First-principles data

Compound & Symmetry & Case & Theory & Remark & Result \\
\hline
Ti$_{2}$VSi$_{3}$ & Amm2 & +0.8% (100) biaxial strain & TPSS & - & DOS near E$_{F}$ (about ±0.2 eV) 0.648 states/eV per atom \\
ordered Ti$_{3}$Mo$_{0.5}$W$_{0.5}$Co$_{2}$ & I4/mmm & - & SCAN & doubtful: it includes the strain energy of another functional's geometry & ΔE$_{f}$ -0.26 eV atom⁻¹ \\
InGa5AlP7 & R3m & - & r2SCAN+D3(BJ) & doubtful: it includes the strain energy of another functional's geometry & ΔE$_{f}$ -0.51 eV atom⁻¹ \\
Mg$_{3}$Cd$_{2}$ZnSe$_{6}$ & P3m1 & - & optB86b-vdW & - & hole effective mass (harmonic mean over directions) 0.383 mₑ \\
ordered Al$_{0.75}$In$_{0.25}$N & P$\bar{4}$3m & - & r2SCAN meta-GGA & - & density 4.521 g/cm3; average nearest-neighbor distance 1.937 Å; lattice parameter along the a axis 4.522 Å; Al–neighbour distance averaged over the 4 closest atoms 1.913 Å; In–neighbour distance averaged over the 4 closest atoms 2.112 Å \\
Ga3Al3Sb5As & P3m1 & - & DFT-LDA & - & ΔE$_{f}$ -0.16 eV atom⁻¹ \\
BaSr$_{2}$Ca$_{2}$Mg & I$\bar{4}$m2 & - & r2SCAN+SOC & - & DOS near E$_{F}$ (about ±0.4 eV) 1.166 states/eV per atom \\
Dy$_{2}$CuAu & Fm$\bar{3}$m & +1.5% shear deformation between [110] and [001] & WC & - & DOS near E$_{F}$ (about ±0.2 eV) 8.233 states/eV per atom; mean Fermi velocity ⟨v$_{F}$⟩ 0.403 10⁵ m/s; near-E$_{F}$ spin polarization -93.59 %; maximum local spin moment 4.700 Bohr magnetons \\